interstitially incorporated C close to where the SiO2 film meets the 4H-SiC(11-20) substrate, 0.9 Å into the 4H-SiC from interface 1, bonded to 1 C + 2 Si at charge +2, bonded to 1 C + 3 Si at charge -2
functional: TASK
remark: one site in one model; one charge is only metastable; a lower state of another sort isn't counted; the defect moves or rebonds away from this site; not converged with the cell's size; the same calculation in HSE06 missed its lab check
transition level above valence band of 4H-SiC (0/-2): 3.18 eV